First-principles data

- diamond-cubic Ge in Fd-3m, Mn on Ge's site, net spin 3 μB at charge 0 and 4 μB at charge -1: HISS (remark: may be a broken-symmetry spin state; this method missed its lab check) (0/-) defect level above the top of the valence band 0.23 eV, (0/-) defect level below the bottom of the conduction band 0.83 eV; vs lab value: Ge (Fd-3m): defect level above the valence band = 0.3 eV (for Mn, 300 K, acceptor), defect level below the conduction band = 0.37 eV (for Mn, acceptor, Hall and photoconductivity)
- S-site C in free-standing GaS single layer: r2SCAN+rVV10 (remark: not checked against measurements) formation energy when neutral (from graphite and α-S) 4.45 eV
- pristine Ru(0001), band of the up-and-down vibration of H bonded to three Ru (one mode per cell) at the reacting site after the step H2O → OH* + H* (H2O dissociates at a bond to H), 1.0 nm² cell: PBEsol (remark: not checked against measurements; the product may have lower forms) surface-normal component of the infrared intensity per cell 0.2 km/mol
- conversion of adsorbed CH2CHCHCO and adsorbed oxygen into adsorbed CHCHCHCO and adsorbed OH on Rh(211): rev-vdW-DF2 C-H separation at the saddle point for the dissociating bond 1.33 Å, hydrogen-oxygen distance in the activated complex (bond being formed) 1.27 Å, ν_imag of the transition state (magnitude, slab frozen) 1381 cm-1, net QTAIM charge on the adsorbate in the transition state -1.16 e, E_ZPE(TS) − E_ZPE(IS) -0.17 eV
- clean Si(111)-2×2 with adatoms, reaction SiH3CH3(g) → SiH3* + CH3* (dissociative adsorption; SiH3 goes to the Si rest atom and CH3 to the Si adatom) at an adatom and the nearest rest atom (bare Si and bare Si), 1.54 nm² cell: transition-state theory on rev-vdW-DF2//r2SCAN+rVV10 (remark: r2SCAN+rVV10 missed its lab check on barriers) log10(r/s⁻¹) per free site from the gas at 1 Torr and 400 °C -4.7, log10(r/s⁻¹) per free site from the gas at 1 Torr and 600 °C -3.3, log10(r/s⁻¹) per free site from the gas at 1 Torr and 800 °C -2.3, log10(r/s⁻¹) per free site from the gas at 1 Torr and 1000 °C -1.6, log10(k/s⁻¹) from the adsorbed state at 400 °C 1.9, log10(k/s⁻¹) from the adsorbed state at 600 °C 3.9
- clean TiN(100), tricarbonyl(2,3-dimethylbutadiene)ruthenium adsorbed on a full inhibitor layer of bis(dimethylamino)dimethylsilane (bound by SiMe2(NMe2)2 → SiC4H12N* + C2H6N*; 1.1 per nm²), 1.78 nm² cell: rev-vdW-DF2//r2SCAN+rVV10 (remark: not checked against measurements) energy change on adsorption of the intact molecule (negative if bound) -0.52 eV
- CF3C(O)2CHC(O)O(ads) → CF3C(O)O(ads) + CHC(O)O(ads) on Cu(111): r2SCAN+rVV10//rev-vdW-DF2 (remark: the same calculation in rev-vdW-DF2 missed its lab check) ETS − EIS, with the adsorbed reactant as initial state 0.78 eV
- amorphous In-Ga-Zn-O (In:Ga:Zn = 4:1:1), O atom (bonded to 4 In at 2.07 to 2.20 Å), defect-free, quenched sample 1: HSE06 on r2SCAN geometries (remark: such values missed their lab check; a learned potential made the glass; the sign means little, as η is near 1) oxygen-17 quadrupolar coupling C_Q -1.13 MHz
- low-cristobalite SiO2 (101) facet terminated by single silanols at 4.9/nm², Cl atom (in Cl2MoO; bonded to Mo; accepting an H bond from O) of the adsorbed product of the step O-MoOCl3* + H → O-MoOCl2* + HCl (earlier: MoOCl4 binds at O-H and loses Cl as HCl), coverage 0.61 per nm²: PBEsol ΔSCF on r2SCAN+rVV10 geometries (remark: not checked against measurements; the product may have lower forms) Cl 2p3/2 BE shift (reference: Cl attached to Mo in MoOCl4 vapor) -1.13 eV
- reaction WSF2(g) + e⁻ → WF2⁻(g) + S(g): B2GP-PLYP-D3(BJ)//ωB97X-D3(BJ) (remark: not checked against measurements; a ground state's spin is unsure) thermochemical reaction threshold ΔE(0 K) 4.52 eV
- a free-standing (110) film of 8 cation layers cut from monoclinic (P21/c) Hf0.5Zr0.5O2, Hf and Zr in alternate planes, at +3% biaxial strain, bare: HSE06 on r2SCAN+rVV10 geometries (remark: this method missed its lab check; the k-mesh can miss a band edge) ionization energy (IE) from the bulk VBM to the mean vacuum level of the two faces 6.76 eV
- the gas-phase dissociative electron attachment e⁻ + C2HF5 → CF3⁻ + CHF2, parent molecule: pentafluoroethane: ωB97M-V//ωB97X-D3(BJ) (remark: not checked against measurements) thermochemical reaction threshold ΔE(0 K) 2.30 eV
- amorphous In-Zn-O with In:Zn = 1:3, O atom (neighbours Zn at 1.94 Å (which has 4 O), Zn at 1.98 Å (4 O), Zn at 1.99 Å (5 O), Zn at 2.15 Å (4 O); 3.55 Å from the defect) at an O vacancy (charge 0; the missing O was bonded to 4 Zn; nearest metals Zn at 1.5 Å, Zn at 1.9 Å, Zn at 2.2 Å, Zn at 2.3 Å and Zn at 3.3 Å), 1 eV broadening, energy scale calibrated to ZnO's measured peak: LAK with a full core hole on r2SCAN geometries (remark: such values missed their lab check; a learned potential made the glass; includes a lasting rearrangement of the glass) O K-edge onset energy (σ = 0.25 Mb) 531.73 eV, O K-edge XAS centroid (528–548 eV) 538.33 eV, O K-edge NEXAFS peak position (1st of 3) 534.1 eV, hν at the 2nd of 3 O K-edge absorption maxima 537.3 eV, energy of the 3rd of 3 peaks in the O K-edge XAS spectrum 544.6 eV
- ZnO in P63mc, Mg on Zn's site at the I2 stacking fault on (0001), charge 0: HSE06 on r2SCAN geometries (remark: not checked against measurements) E_seg at the site nearest the fault plane, negative for binding 0.024 eV, segregation energy at the lowest-energy site near the fault (negative = bound) 0.001 eV
- amorphous Al2O3 with 7.2×10¹⁴ OH/cm², reaction [C6H6N]* + Ru(tmm)(CO)3 → [C6H6N]Ru(tmm)(CO)2* + CO (Ru(tmm)(CO)3 = tricarbonyl(trimethylenemethane)ruthenium) at a full inhibitor layer of aniline (bound by aniline + OH* → C6H6N* + H2O; 4.5 per nm²), 1.11 nm² cell, gas at 10 Pa: transition-state theory on optB88-vdW//r2SCAN+rVV10 (remark: not checked against measurements; from a constrained structure, not a true saddle; one patch of a glass that a learned potential made; the final products' energy is unknown; the slab has a lower form; with estimated vibrations) log10 of the site-normalised net rate (s⁻¹) at 150 °C, parallel reactions not considered -78.6, log10 of the site-normalised net rate (s⁻¹) at 250 °C, parallel reactions not considered -63.9, log10 of the site-normalised net rate (s⁻¹) at 350 °C, parallel reactions not considered -53.9
- pre-reactive complex in the gas-phase reaction of Mo(CO)5 with SiF(OH)(OSiH3)2 to give MoH(OSiF(OSiH3)2)(CO)5, singlet; second reactant: a molecular model of a silanol beside a fluoride; surface modeled: silica: ωB97X-D3(BJ) entropy minus the summed entropies of the isolated reactants, all at 1 bar and 298 K -201.6 J/(mol K), net charge of the first reactant fragment from Hirshfeld population analysis -0.10 e
- bilayer of WSSe (S-W-Se from the bottom) on MoSSe (Se-Mo-S from the bottom) with its upper layer shifted 7/12 of the cell's long diagonal from AbA AbA stacking, sites lettered from the bottom, anions in capitals, strained to a common lattice, AbA BcB is at 1/3: r2SCAN+rVV10 (remark: not checked against measurements) stacking energy relative to AbA BcB 7.87 meV per unit cell, perpendicular distance between facing atomic planes of neighbouring layers 3.138 Å, potential step (top vacuum minus bottom vacuum) 51.0 mV
- C + Os system (two neutral atoms in free space), lowest electronic state found, relative to the separate atoms: scalar-relativistic Hartree-Fock (remark: not checked against measurements; lacks spin-orbit coupling, which matters here) potential energy of interaction with the atoms 1.4 Å apart 0.509 eV, potential energy of interaction with the atoms 1.5 Å apart -1.166 eV
- ZnSe in F-43m, Se vacancy at the coherent twin boundary on (111), a rotation twin, charge 0: r2SCAN V_rel (far from the fault) -14.5 Å^3
- O + I system (two neutral atoms in free space), lowest electronic state found, relative to the separate atoms: scalar-relativistic ωB97M-V (remark: not checked against measurements) potential energy of interaction with the atoms 1.1 Å apart 41.35 eV, potential energy of interaction with the atoms 1.2 Å apart 22.91 eV, potential energy of interaction with the atoms 1.3 Å apart 11.69 eV, potential energy of interaction with the atoms 1.4 Å apart 5.020 eV, potential energy of interaction with the atoms 1.5 Å apart 1.177 eV, potential energy of interaction with the atoms 1.6 Å apart -0.927 eV
- SiO2 on Si(001) under 1.5% biaxial tension, Si atom (bonded to 3 O at 1.62 to 1.64 Å and 1 Si at 2.42 Å; 1.2 Å from the defect's centre; 3.2 Å into the amorphous SiO2 from the interface) at an O vacancy (charge 0; 2.6 Å into the amorphous SiO2 from the interface) in a stack: HSE06 ΔSCF (remark: atoms' shifts narrowly missed their lab check; one small model of the interface; the frozen core made Si's shifts 12% too large in test molecules) EB(Si 2p, with defect) − EB(Si 2p, same atom without defect) -0.74 eV
- monoclinic ZrO2 in P21/c, interstitial C, charge +4, C1 symmetry, local vibrational mode: the highest of 4: HSE06 at r2SCAN's lattice (remark: its lab check passed, but had no case like this; the structure may be metastable in r2SCAN) wave number within the harmonic approximation 1563 cm-1
- BCl3 on clean Mo(110), coverage 0.89 per nm², intact: vdW-DF2 (remark: the same calculation in r2SCAN+rVV10 missed its lab check; at best metastable, as a reacted form is lower in r2SCAN+rVV10) E_ads (negative for stable adsorption) -1.23 eV
- Σ37 (610)[001] symmetric tilt grain boundary in rock-salt MgO: HSE06 (remark: not checked against measurements) W_sep (work of separation) 0.92 J/m2